HSE gives tetragonal B1 Mg3 N3 [P4/mmm] (ε$_{biax}$ = -2% in the (001) plane) a theoretical minimum direct band gap of 1.775 eV, a median photon energy of the optical transitions of 9.248 eV, a strain-induced change in total energy of 8.681 meV/atom and an average in-plane stress (tensile positive) of -6.647 GPa.

HSE predicts that rhombohedral Al1 S1 Sb1 Zn1 [R3m] (constrained to the CdAlSbS lattice) has a theoretical minimum direct band gap of 0.572 eV.

DD-r2SCANH gives monoclinic C$_{10}$H$_8$N$_2$O$_2$ [P2$_1$/c] a theoretical minimum direct band gap of 5.489 eV.

rev-vdW-DF2 gives cinnabar (HgS) [P3221] (+0.75% biaxial strain in the (11-20) plane) (remark: doubtful: two programs disagree under rev-vdW-DF2) a theoretical minimum direct band gap of 1.364 eV. Experimentally, unstrained HgS (α (cinnabar, hexagonal), P3121) has a band gap of 2.0 eV.

DFT-LDA gives rhombohedral C1 Sn1 [R3m] a theoretical minimum direct band gap of 0.914 eV.

GGA-PBEsol predicts that monoclinic As1 Ga1 O4 [P2$_1$/c] (constrained to the ScAsO$_4$ lattice) (remark: doubtful: the gap is so narrow that the bands may be crossed or inverted) has a theoretical minimum direct band gap of 0.075 eV.

HSE06+D3 predicts that monoclinic C$_6$H$_8$As$_2$O$_4$S [P2$_1$/m] (remark: doubtful: two programs disagree under rVV10) has a theoretical minimum direct band gap of 1.899 eV.

HSE06+D3 gives orthorhombic C1 Se1 [Pnma] a theoretical minimum direct band gap of 4.263 eV.

SOGGA11-X gives CCl2F3I [Cmce] (-1.2% uniaxial strain along [001]) a theoretical minimum direct band gap of 5.372 eV.

MS-B86bl predicts that CsIn5S8 [C2/m] has a theoretical minimum direct band gap of 1.876 eV.

LAK predicts that Bi4Ti3O12 [I4/mmm] (at 7.5 GPa) has a theoretical minimum direct band gap of 3.194 eV.

GGA-PBEsol predicts that GaAl3P3Bi [R3m] has a theoretical minimum direct band gap of 0.152 eV.